Calculated properties

clean (110) surface of tungsten, reaction MoCl5 → MoCl4* + Cl* at a full inhibitor layer of CF3COOH (bound by CF3COOH → C2OF3* + O* + ½ H2; 3.4 per nm²), less one molecule per cell,, 1.48 nm² cell by optB88-vdW//r²SCAN+rVV10 (remark: not checked against measurements) -> reaction energy (from the separated reactants to the adsorbed products) -2.70 eV
a-Si3N4 with 4.3 NH2/nm² and 4.3 NH/nm², reaction N-H* + MoO2Cl2 → N-MoO2Cl* + HCl at a full inhibitor layer of benzoic acid (bound by PhCOOH + NH2* → C7H5O2* + NH3; 4.3 per nm²), less one molecule per cell,, 1.16 nm² cell by rev-vdW-DF2//r²SCAN+rVV10 (remark: not checked against measurements; its edge-sharing tetrahedra may be unusually reactive; one patch of a glass that a learned potential made; the slab has a lower form) -> reaction energy (from the separated reactants to the adsorbed products) 0.42 eV, reaction energy (from the separated reactants to the separated products) 0.25 eV
bare rhodium (111) facet, etch step XeF2(g) → F (on 3 Rh) + XeF (on 1 Rh) (XeF2 breaking its Xe-F bond), 0.99 nm² cell by r²SCAN+rVV10 (remark: not checked against measurements; r2SCAN+rVV10's magnetism here may be an artefact) -> reaction energy (from the separated reactants to the product) -2.27 eV
reaction Ni(PF3)* → Ni* + PF3* on Ni-terminated δ-Ni2Si(100) (axes b < a < c) by RPBE//rev-vdW-DF2 (remark: this method puts whole depositions too far uphill) -> reaction energy (each species adsorbed separately) 0.00 eV
CH3NCH2* + O* → CH3NCH* + OH* on Mo(321) by RPBE//rev-vdW-DF2 (remark: not checked against measurements) -> reaction energy (each species adsorbed separately) 0.25 eV
hydroxylated monoclinic ZrO2(-111), with 4.5 bridging OH per nm², reaction OH* + AcOH → OAc* + H2O (AcOH = acetic acid), 1.33 nm² cell by r²SCAN+rVV10 (remark: not checked against measurements; the product isn't quite the equation's) -> reaction energy (from the separated reactants to the adsorbed products) -1.70 eV, reaction energy (from the separated reactants to the separated products) -1.11 eV
2×1-reconstructed Si(100) with both atoms of each dimer terminated by one H apiece, reaction Mo(CO)6 → Mo(CO)5* + CO, 1.18 nm² cell by optB88-vdW//r²SCAN+rVV10 (remark: not checked against measurements) -> reaction energy (from the separated reactants to the adsorbed products) 0.18 eV, reaction energy (from the separated reactants to the separated products) 0.43 eV, desorption energy of the gaseous product 0.25 eV
OH-terminated amorphous HfO2 (6.7 OH nm⁻²), reaction [C5H7O2]* + Ru(tmm)(CO)3 → [C5H7O2]Ru(tmm)(CO)2* + CO (Ru(tmm)(CO)3 = tricarbonyl(trimethylenemethane)ruthenium) at a full inhibitor layer of acetylacetone (enol) (bound by Hacac + OH* → C5H7O2* + H2O; 3.3 per nm²), less one molecule per cell,, 1.19 nm² cell by ωB97M-V//r²SCAN+rVV10 (remark: not checked against measurements; one patch of a glass that a learned potential made) -> reaction energy (from the separated reactants to the adsorbed products) 0.63 eV, reaction energy (from the separated reactants to the separated products) 0.78 eV
amorphous WO3 with 4.1 × 10¹⁴ OH/cm² (model of W native oxide), reaction [C4H9S]* + MoCl5 → Cl* + [C4H9S]MoCl4 at a full inhibitor layer of butanethiol (bound by BuSH + OH* → C4H9S* + H2O; 4.1 per nm²), 1.46 nm² cell by rev-vdW-DF2//r²SCAN+rVV10 (remark: not checked against measurements; a structure isn't fully relaxed; one patch of a glass that a learned potential made; other bonds change too) -> reaction energy (from the separated reactants to the adsorbed products) -0.17 eV
Si28B24N54C8H10 model of amorphous SiBCN with 8 at.% hydrogen, reaction B-N + HF → B-F + H-N of one molecule with one B-N bond, at one 1.45 Å bond picked for a low transition state and for a low product, with the attacked B bonded to 3 N, and the leaving N to 1 H and 2 B at angles of 104° and 118° to the bond by r²SCAN+rVV10 (remark: this method missed its lab check on reaction energies; the glass is a bond-switching model; this glass's gap and easiest reactions may be those of defects; the attacked bond doesn't fully break) -> reaction energy (from the free gas and the empty glass, negative if favourable) -2.73 eV
elementary step Al(CH3)2Cl2* + Ir(CO)3* → Ir(CH3)(CO)3* + Al(CH3)Cl2* on Al/Ir-terminated IrAl(110) by optB88-vdW//rev-vdW-DF2 (remark: this method puts whole depositions too far uphill) -> reaction energy (each species adsorbed separately) -0.75 eV
SiHCl3* dissociation to SiCl3* + H* over Si-terminated HfSi(210) (lattice constants b < c < a) by r²SCAN+rVV10//rev-vdW-DF2 (remark: not checked against measurements) -> reaction energy (each species adsorbed separately) -0.31 eV